Calculated properties

crystal  symmetry  case  method  result
MgZnSSe  Pm  Ga substituting for Zn (next to 1 S and 3 Se), 12.5% Ga  HLE17  net spin moment of the cell 0.991 μB; largest spin moment on one atom 0.312 μB
Pd2InAl  P4/mmm  (110) surface, 13.0 Å film  r²SCAN+SOC  work function 4.66 eV